Bi₂Ba₆Te₃O₁₈(001) surface (Immm, no. 71), top layer 2 O, then BiTeO₂ by r2SCAN => shift of the outer O atoms toward the vacuum, relative to the slab midplane -0.32 Å
K₂SnCl₄·H₂O(001) surface (Pnma, no. 62), top layer 2 Cl, then 2 K by r2SCAN => shift of the outer Cl atoms toward the vacuum, relative to the slab midplane -0.01 Å
Sn₄CaTe₅(110) surface (I4/mmm, no. 139), top layer Sn4CaTe5, then Sn4CaTe5 by r2SCAN+rVV10 => shift of the outer Ca atoms toward the vacuum, relative to the slab midplane -0.11 Å, shift of the outer Sn atoms toward the vacuum, relative to the slab midplane -0.14 Å, shift of the outer Te atoms toward the vacuum, relative to the slab midplane 0.00 Å
BaBi₆O₂₀P₄(001) surface (P1̄, no. 2), top layer Bi, then O by r2SCAN => shift of the outer Bi atoms toward the vacuum, relative to the slab midplane -0.31 Å
ZrY₄N₅(110) surface (I4/m, no. 87), top layer Y, then N by r2SCAN => shift of the outer Y atoms toward the vacuum, relative to the slab midplane -0.11 Å
Al₇Au₃Nd(101̄1) surface (R3̄c, no. 167), top layer half a layer of AuAl, then Al, Al, AuAl and Nd by r2SCAN => shift of the outer Al atoms toward the vacuum, relative to the slab midplane -0.26 Å, shift of the outer Au atoms toward the vacuum, relative to the slab midplane -0.21 Å
Nb₃MnS₆(101̄0) surface (P6₃22, no. 182), top layer half a layer of Nb₂S₄, then MnNb₂S₄ by r2SCAN => shift of the outer S atoms toward the vacuum, relative to the slab midplane -0.01 Å, shift of the outer Nb atoms toward the vacuum, relative to the slab midplane -0.33 Å
InPd₂Ca₂(110) surface (C2/c, no. 15), top layer half a layer of Ca, then Pd by r2SCAN => shift of the outer Ca atoms toward the vacuum, relative to the slab midplane -0.27 Å